DFT results

We ran r²SCAN+U on Ge2 Mn1 O6 (P42/mnm) and found that its Mn RMS displacement per axis at 298 K is 0.047 angstrom, its Ge RMS displacement per axis at 298 K is 0.050 angstrom and its O RMS displacement per axis at 298 K is 0.063 angstrom.
We ran r2SCAN on Er1 Ge2 Ru2 (I4/mmm) and found that its maximum phonon frequency is 300 cm-1, its centroid of the phonon DOS is 174 cm-1, its Debye characteristic temperature from the first moment of the phonon spectrum is 334 K, its largest phonon band gap is 0 cm-1, its ZPE is 32.4 meV/atom and its gravimetric heat capacity at constant volume (298 K) is 0.226 kJ/(kg K).
We ran r²SCAN+SOC on Na2Cu4S3 (C2/m) (remark: The undoped crystal's own electrons and holes change the coefficient by 10 μV/K or more up to 10¹⁹ per cm³ at 300 K, up to 10²⁰ at 600 K and up to 10²⁰ at 900 K, and the second set's often at heavier doping and lower temperature too. Those values hang on the gap, and on giving electrons and holes the same relaxation time. r2SCAN usually makes a gap too narrow. HSE06 gives these bands a gap of 0.78 eV) and found that its undoped thermopower S at 300 K with relaxation time inversely proportional to the DOS is -154 uV/K, its undoped thermopower S at 600 K with relaxation time inversely proportional to the DOS is -59 uV/K and its undoped thermopower S at 900 K with relaxation time inversely proportional to the DOS is -13 uV/K.
We ran HSE06 on Ba2Ni(BO3)2 (C2/m) and found that its high-frequency dielectric constant is 3.40, its refractive index (RI) is 1.84, its linear birefringence is 0.126, its reflectance R (hν < E_g) is 0.088 and its electronic polarizability volume is 14.4 Å³ per formula unit.